| Crystal | Space group | System | Method | Result |
|---|---|---|---|---|
| cubic Zn6RuSc | Fm-3m | - | GGA-PBE | ΔH_f -0.09 eV per atom |
| orthorhombic MnB2O4 | Pbcn | - | r²SCAN+U | max. atomic moment 4.19 μ_B; spontaneous magnetization 0.00 T; energy advantage of parallel spin alignment over the best alternative arrangement -1 meV per magnetic atom |
| hexagonal Pb3IrLa5 | P6_3/mcm | - | GGA-PBE | V/N 33.0 Å^3/atom |
| orthorhombic ReCr3B2 | Fdd2 | spin-restricted | r²SCAN | ΔH_f -0.26 eV per atom |
| rhombohedral Al3Ni4Ti2 | R-3m | - | GGA-PBE | shear modulus 57 GPa; Young's modulus 151 GPa |
| HfTiCN | R3m | - | r²SCAN | bulk modulus B_0 264 GPa |
| tetragonal Cs3ICl2 | P4/mmm | - | r²SCAN+rVV10 | volumetric mass density 4.33 g/cm3; formation energy ΔE_cp relative to the most competing phases 20 meV per atom; cohesive energy 3.21 eV per atom |
| Mn3Cr2Se6 | P-3m1 | - | r²SCAN+rVV10 | ΔH_f -0.83 eV per atom |
| Sr2CrO4 | Fd-3m | - | r²SCAN+U | max. atomic moment 1.57 μ_B; spontaneous magnetization 0.22 T; energy advantage of parallel spin alignment over the best alternative arrangement 0.6 meV per magnetic atom |
| WO2Br2 | Cc | - | optB86b-vdW | net magnetization 0.00 μB/atom |
| orthorhombic SnTi5 | Cmmm | - | r²SCAN | max. atomic moment 1.57 μ_B; spontaneous magnetization 0.46 T; absolute value of the spin polarization at E_F 37 %; energy advantage of parallel spin alignment over the best alternative arrangement 9 meV per magnetic atom |
| BiAl4Se5 | Amm2 | - | r²SCAN+rVV10 | first-stage gravimetric selenium release capacity 55.5 % |